Simulation summary

At the r2SCAN+SOC level, the (11-20) surface of RbSmSe2 (space group R-3m) (4.3 Å film) (remark: doubtful: the cells may be in different spin or electronic states, so their differences needn't come from the stated change) shows a max. abs. orbital moment on a single atom of 0.621 Bohr magnetons.

According to PBEsol+SOC, CuCoC₈N₁₂ (space group Cmmm, no. 65) (remark: not the ground state) has a max. abs. orbital moment on a single atom of 0.091 Bohr magnetons.

According to PBEsol+U+SOC, Suzuki-type FeLi₆Cl₈ (remark: doubtful: the run may have ended in a false, metastable or unconverged electronic or spin state) has a max. abs. orbital moment on a single atom of 0.560 Bohr magnetons.

According to PBEsol+SOC, a Sb substitutional on Pb in Pb₂GeBr₆ (space group P-31m, no. 162) (on 1 of 6 sublattice sites) (remark: doubtful) has a max. abs. orbital moment on a single atom of 0.019 Bohr magnetons.